Relaxed structures from a DFT study of HBr adsorbed on 4H-SiC(000-1), with one H on each top C atom

They can include metastable forms and reference structures, such as a clean host or a free molecule. Learned potentials proposed many of the starting structures, and made any amorphous part.

A slab (BrC48H25Si48), relaxed in r2SCAN+rVV10 with the first 36 atoms held:
122
Lattice="10.6518 0 0 -5.3259 9.2248 0 0 0 28" pbc="T T F"
H 0 0 5
H 5.326 0 5
H 2.663 1.537 5
H 7.989 1.537 5
H 0 3.075 5
H 5.326 3.075 5
H -2.663 4.612 5
H 2.663 4.612 5
H 0 6.15 5
H 5.326 6.15 5
H -2.663 7.687 5
H 2.663 7.687 5
Si 0 0 6.491
Si 5.326 0 6.491
Si 2.663 1.537 6.491
Si 7.989 1.537 6.491
Si 0 3.075 6.491
Si 5.326 3.075 6.491
Si -2.663 4.612 6.491
Si 2.663 4.612 6.491
Si 0 6.15 6.491
Si 5.326 6.15 6.491
Si -2.663 7.687 6.491
Si 2.663 7.687 6.491
C 3.551 0 7.114
C 8.877 0 7.114
C 0.888 1.537 7.114
C 6.213 1.537 7.114
C -1.775 3.075 7.114
C 3.551 3.075 7.114
C 0.888 4.612 7.114
C 6.213 4.612 7.114
C -1.775 6.15 7.114
C 3.551 6.15 7.114
C -4.438 7.687 7.114
C 0.888 7.687 7.114
Si 3.551 0 9.005
Si 8.877 0 9.005
Si 0.888 1.537 9.005
Si 6.214 1.537 9.005
Si -1.775 3.075 9.005
Si 3.551 3.075 9.005
Si 0.888 4.612 9.005
Si 6.214 4.612 9.005
Si -1.775 6.15 9.005
Si 3.551 6.15 9.005
Si -4.438 7.687 9.005
Si 0.888 7.687 9.005
C 0 0 9.64
C 5.326 0 9.639
C 2.663 1.537 9.64
C 7.989 1.537 9.639
C 0 3.075 9.639
C 5.326 3.075 9.639
C -2.663 4.612 9.64
C 2.663 4.612 9.639
C 0 6.149 9.639
C 5.326 6.15 9.64
C -2.663 7.687 9.64
C 2.663 7.687 9.64
Si 0 0 11.523
Si 5.327 0 11.522
Si 2.663 1.537 11.524
Si 7.988 1.538 11.522
Si 0 3.075 11.522
Si 5.326 3.074 11.522
Si -2.663 4.612 11.523
Si 2.662 4.612 11.522
Si 0.001 6.149 11.522
Si 5.326 6.15 11.523
Si -2.663 7.687 11.523
Si 2.663 7.687 11.523
C 1.775 -0.001 12.156
C 7.101 0 12.153
C -0.888 1.538 12.15
C 4.438 1.537 12.153
C 1.775 3.075 12.153
C 7.101 3.075 12.153
C -0.888 4.612 12.153
C 4.438 4.612 12.15
C 1.776 6.15 12.153
C -3.551 6.15 12.156
C -0.887 7.687 12.15
C 4.439 7.687 12.155
Si 1.777 0.003 14.047
Si 7.101 0 14.045
Si -0.889 1.54 14.039
Si 4.439 1.537 14.045
Si 1.775 3.075 14.045
Si 7.101 3.074 14.045
Si -0.887 4.612 14.045
Si 4.437 4.609 14.039
Si -3.549 6.147 14.047
Si 1.775 6.149 14.045
Si -0.884 7.687 14.039
Si 4.435 7.687 14.047
C -0.001 0.002 14.64
C 5.326 -0.001 14.64
C 2.664 1.538 14.643
C 7.99 1.537 14.64
C 0 3.074 14.64
C 5.326 3.075 14.64
C -2.662 4.611 14.643
C 2.664 4.612 14.64
C 5.325 6.147 14.64
C -0.001 6.15 14.64
C -2.66 7.687 14.64
C 2.662 7.687 14.643
H -0.023 0.038 15.74
H 2.664 1.539 15.744
H 7.993 1.537 15.741
H -0.002 3.071 15.741
H 5.324 3.078 15.741
H -2.662 4.611 15.744
H 2.667 4.612 15.741
H 5.303 6.111 15.74
H -0.002 6.153 15.741
H -2.616 7.687 15.74
H 2.661 7.687 15.744
H -0.002 9.221 15.741
H -4.418 7.692 16.918
Br -4.435 7.688 18.343

A slab (BrC48H25Si48), relaxed in r2SCAN+rVV10 with the first 36 atoms held:
122
Lattice="10.6518 0 0 -5.3259 9.2248 0 0 0 28" pbc="T T F"
H 0 0 5
H 5.326 0 5
H 2.663 1.537 5
H 7.989 1.537 5
H 0 3.075 5
H 5.326 3.075 5
H -2.663 4.612 5
H 2.663 4.612 5
H 0 6.15 5
H 5.326 6.15 5
H -2.663 7.687 5
H 2.663 7.687 5
Si 0 0 6.491
Si 5.326 0 6.491
Si 2.663 1.537 6.491
Si 7.989 1.537 6.491
Si 0 3.075 6.491
Si 5.326 3.075 6.491
Si -2.663 4.612 6.491
Si 2.663 4.612 6.491
Si 0 6.15 6.491
Si 5.326 6.15 6.491
Si -2.663 7.687 6.491
Si 2.663 7.687 6.491
C 3.551 0 7.114
C 8.877 0 7.114
C 0.888 1.537 7.114
C 6.213 1.537 7.114
C -1.775 3.075 7.114
C 3.551 3.075 7.114
C 0.888 4.612 7.114
C 6.213 4.612 7.114
C -1.775 6.15 7.114
C 3.551 6.15 7.114
C -4.438 7.687 7.114
C 0.888 7.687 7.114
Si 3.551 0 9.005
Si 8.877 0 9.005
Si 0.888 1.537 9.005
Si 6.214 1.537 9.005
Si -1.775 3.075 9.005
Si 3.551 3.075 9.005
Si 0.888 4.612 9.005
Si 6.214 4.612 9.005
Si -1.775 6.15 9.005
Si 3.551 6.15 9.005
Si -4.438 7.687 9.005
Si 0.888 7.687 9.005
C 0 -0.001 9.64
C 5.326 0 9.639
C 2.663 1.537 9.639
C 7.989 1.537 9.639
C 0 3.075 9.639
C 5.326 3.075 9.639
C -2.663 4.612 9.639
C 2.663 4.612 9.639
C 0 6.15 9.639
C 5.326 6.15 9.64
C -2.663 7.687 9.639
C 2.663 7.687 9.64
Si 0 0 11.523
Si 5.325 0 11.523
Si 2.663 1.538 11.523
Si 7.989 1.538 11.522
Si 0 3.075 11.523
Si 5.326 3.074 11.523
Si -2.663 4.612 11.523
Si 2.663 4.612 11.522
Si -0.001 6.149 11.523
Si 5.326 6.149 11.524
Si -2.663 7.687 11.522
Si 2.663 7.687 11.523
C 1.776 0 12.152
C 7.101 0 12.152
C -0.888 1.538 12.153
C 4.438 1.537 12.153
C 1.775 3.075 12.153
C 7.101 3.075 12.153
C -0.888 4.612 12.153
C 4.438 4.612 12.153
C -3.55 6.15 12.153
C 1.775 6.149 12.152
C -0.888 7.687 12.153
C 4.438 7.687 12.157
Si 1.778 0 14.042
Si 7.099 0.003 14.042
Si -0.888 1.539 14.043
Si 4.438 1.537 14.045
Si 1.775 3.075 14.045
Si 7.101 3.075 14.045
Si -0.888 4.612 14.045
Si 4.438 4.611 14.044
Si -3.549 6.149 14.043
Si 1.774 6.146 14.041
Si -0.888 7.687 14.045
Si 4.441 7.686 14.047
C 0.002 0.002 14.64
C 5.326 0 14.641
C 2.663 1.537 14.641
C 7.989 1.537 14.641
C 0 3.075 14.641
C 5.326 3.075 14.641
C -2.663 4.612 14.641
C 2.663 4.612 14.641
C 0 6.15 14.641
C 5.327 6.147 14.641
C -2.663 7.687 14.641
C 2.66 7.687 14.64
H 0.025 0.026 15.741
H 5.327 0 15.742
H 2.662 1.535 15.742
H 7.989 1.538 15.742
H -0.001 3.074 15.742
H 5.326 3.076 15.742
H -2.664 4.614 15.742
H 2.664 4.614 15.742
H 0.002 6.149 15.742
H 5.34 6.13 15.742
H -2.667 7.688 15.742
H 2.61 7.679 15.741
H 4.172 7.844 17.037
Br 4.496 7.684 18.413

A slab (BrC48H25Si48), relaxed in r2SCAN+rVV10 with the first 36 atoms held:
122
Lattice="10.6518 0 0 -5.3259 9.2248 0 0 0 28" pbc="T T F"
H 0 0 5
H 5.326 0 5
H 2.663 1.537 5
H 7.989 1.537 5
H 0 3.075 5
H 5.326 3.075 5
H -2.663 4.612 5
H 2.663 4.612 5
H 0 6.15 5
H 5.326 6.15 5
H -2.663 7.687 5
H 2.663 7.687 5
Si 0 0 6.491
Si 5.326 0 6.491
Si 2.663 1.537 6.491
Si 7.989 1.537 6.491
Si 0 3.075 6.491
Si 5.326 3.075 6.491
Si -2.663 4.612 6.491
Si 2.663 4.612 6.491
Si 0 6.15 6.491
Si 5.326 6.15 6.491
Si -2.663 7.687 6.491
Si 2.663 7.687 6.491
C 3.551 0 7.114
C 8.877 0 7.114
C 0.888 1.537 7.114
C 6.213 1.537 7.114
C -1.775 3.075 7.114
C 3.551 3.075 7.114
C 0.888 4.612 7.114
C 6.213 4.612 7.114
C -1.775 6.15 7.114
C 3.551 6.15 7.114
C -4.438 7.687 7.114
C 0.888 7.687 7.114
Si 3.551 0 9.005
Si 8.877 0 9.005
Si 0.888 1.537 9.005
Si 6.214 1.537 9.005
Si -1.775 3.075 9.005
Si 3.551 3.075 9.005
Si 0.888 4.612 9.005
Si 6.214 4.612 9.005
Si -1.775 6.15 9.005
Si 3.551 6.15 9.005
Si -4.438 7.687 9.005
Si 0.888 7.687 9.005
C 0 0 9.639
C 5.326 0 9.639
C 2.663 1.538 9.64
C 7.989 1.537 9.639
C 0.001 3.075 9.64
C 5.326 3.075 9.639
C -2.663 4.612 9.639
C 2.663 4.612 9.64
C 0 6.15 9.639
C 5.326 6.15 9.639
C -2.663 7.687 9.639
C 2.663 7.687 9.639
Si -0.001 0 11.522
Si 5.327 -0.001 11.523
Si 2.663 1.537 11.523
Si 7.989 1.537 11.523
Si 0 3.075 11.523
Si 5.327 3.075 11.522
Si -2.663 4.612 11.523
Si 2.663 4.613 11.523
Si 0 6.15 11.522
Si 5.326 6.15 11.523
Si -2.663 7.686 11.523
Si 2.663 7.687 11.523
C 1.775 0 12.152
C 7.101 0 12.153
C -0.888 1.537 12.153
C 4.439 1.538 12.152
C 1.776 3.074 12.157
C 7.101 3.075 12.153
C -0.888 4.613 12.152
C 4.439 4.612 12.152
C -3.55 6.15 12.153
C 1.775 6.15 12.152
C -0.887 7.687 12.153
C 4.438 7.687 12.153
Si 7.102 0 14.045
Si 4.442 1.537 14.041
Si 9.763 1.536 14.043
Si 1.774 3.077 14.048
Si 7.102 3.075 14.045
Si -0.889 4.614 14.043
Si 4.44 4.613 14.043
Si -3.551 6.149 14.045
Si 1.774 6.152 14.042
Si -0.887 7.687 14.045
Si 4.438 7.687 14.045
Si -3.553 9.221 14.041
C 0 0 14.64
C 5.326 0 14.641
C 2.664 1.535 14.64
C 7.989 1.538 14.641
C -0.003 3.075 14.641
C 5.325 3.075 14.64
C -2.663 4.612 14.641
C 2.664 4.615 14.64
C 0 6.149 14.64
C 5.326 6.15 14.641
C -2.663 7.688 14.641
C 2.663 7.687 14.641
H 0.001 0.001 15.742
H 5.326 0.001 15.742
H 2.69 1.488 15.741
H 7.99 1.538 15.742
H -0.029 3.08 15.742
H 5.325 3.075 15.742
H -2.661 4.612 15.742
H 2.673 4.642 15.741
H 0.002 6.146 15.742
H 5.325 6.149 15.742
H -2.664 7.688 15.742
H 2.662 7.685 15.742
H 1.942 2.841 17.036
Br 1.744 3.157 18.41
